Compound & Symmetry & Theory & Formation energy referenced to the P-1 phases of Pb$_{2}$AuI$_{7}$ and Sn$_{2}$AuI$_{7}$ [meV/atom] \\
\hline
AuPbSnI$_{7}$ & P1 & SG4 & 0.136 \\